DFT results

When Ba₂SrCaTe₄ (space group P2/m) is calculated with r²SCAN+rVV10, the 1D u_rms(Ba) at 298 K is 0.110 angstrom, the 1D u_rms(Sr) at 298 K is 0.109 angstrom, the 1D u_rms(Ca) at 298 K is 0.119 angstrom and the 1D u_rms(Te) at 298 K is 0.109 angstrom.

We ran r2SCAN meta-GGA on Ba₂SrBiO₆ (space group P2₁/c) and found that its 1D u_rms(Ba) at 298 K is 0.106 angstrom, its 1D u_rms(Sr) at 298 K is 0.085 angstrom, its 1D u_rms(Bi) at 298 K is 0.076 angstrom and its 1D u_rms(O) at 298 K is 0.125 angstrom.

We ran r2SCAN meta-GGA on KYSiS₄ (space group P2₁) and found that its 1D u_rms(K) at 298 K is 0.172 angstrom, its 1D u_rms(Y) at 298 K is 0.105 angstrom, its 1D u_rms(Si) at 298 K is 0.102 angstrom and its 1D u_rms(S) at 298 K is 0.115 angstrom.

We ran r2SCAN meta-GGA on Bi2(SeO3)2(SeO4) (space group C2/c) and found that its 1D u_rms(Bi) at 298 K is 0.115 angstrom, its 1D u_rms(Se) at 298 K is 0.111 angstrom and its 1D u_rms(O) at 298 K is 0.154 angstrom.